Computed values

formula, symmetry, system, method, remark, result, observed
titanium molybdenum carbide Ti₅MoC₆, C2/m, "(010) facet, 4.6 Å thick layer", GGA-PBEsol, -, surface energy σ 3.81 J m⁻², -
scandium gallium aluminum nitride Sc₃GaAl₂N₆, P3m1, "P_N (site 6 of 6), 1 out of 18", rVV10, doubtful: it includes the strain energy of another functional's geometry, ΔE_sub 1.62 eV, -
Al6PAs5, Cm, -, GGA-PBEsol, -, length of lattice vector a 6.918 angstrom; length of lattice vector b 11.98 angstrom; cell length c 6.918 angstrom; theoretical density 3.485 g/cm^3; average nearest-neighbour interatomic distance 2.424 angstrom; β angle of the conventional unit cell 109.5 deg, -
tantalum titanium carbide Ta₃Ti₂C₅, R3̄m, -, GGA-PBEsol, -, enthalpy of formation -0.80 eV/atom, -
intermetallic La₄Pd₂Sn₅, C2/m, "(110) facet, 12.9 Å thick layer", GGA-PBEsol, -, mean density of states in a window of roughly ±0.2 eV centred on EF 0.717 states/eV per atom, -
B4 magnesium selenide, -, "Rh_Mg, 1 out of 24", r²SCAN, -, ΔE_sub 3.94 eV, -
PtS2, -, sheet, HSE12, -, E_vac − E_CBM 4.16 eV, -
intermetallic MgIr₂Sn₂, P2/c, "Sb_Sn (4-fold site), 1 out of 12", r²SCAN, -, mean density of states in a window of roughly ±0.4 eV centred on EF 0.385 states/eV per atom, -
magnesium cadmium telluride MgCd₅Te₆, P2, "Sb_Te (next to 4 Cd), 1 out of 12", TM, -, calculated widest band gap in the vicinity of the Fermi level 0.999 eV; calculated E_LUMO − E_HOMO 0.000 eV, -
Fe3ZnAl4, P4/mmm, -, GGA-PBEsol, -, mean density of states in a window of roughly ±0.4 eV centred on EF 0.819 states/eV per atom; largest single-site spin moment (m_max) 0.000 μ_B, -
tetragonal zircon BiVO4, I41/amd, -, HSE, -, length of lattice vector a 7.310 angstrom; cell length c 6.410 angstrom; theoretical density 6.281 g/cm^3; average nearest-neighbour interatomic distance 1.817 angstrom; shortest nearest-neighbor distance 1.701 angstrom, "a = 7.303 Å (dreyerite, zircon type, single crystal, X-ray diffraction), density = 6.25 g/cm³ (dreyerite, X-ray)"
hafnium titanium nitride HfTi₂N, Cmmm, "Pb_Ti, 1 out of 18", mBEEF, doubtful: it includes the strain energy of another functional's geometry, ΔE_sub 3.17 eV, -
MgB2GeO6, R-3, "neutral B vacancy, 40-atom cell, from the pure elements", GGA-PBEsol, -, formation energy 10.60 eV, -
InSbSe₂, R3̄m, "(112̄0) facet, 10.4 Å thick layer", HSEsol, -, calculated band gap 0.00 eV, -
lithium calcium germanide Li₂CaGe, Fm3̄m, "(110) facet, 9.3 Å thick layer", r2SCAN+D3(BJ)-ATM, -, work function φ 3.02 eV, -
intermetallic PtPd₃, I4/mmm, "Hᵢ⁰, 32-site supercell", HSEsol, -, mean density of states in a window of roughly ±0.4 eV centred on EF 1.202 states/eV per atom, -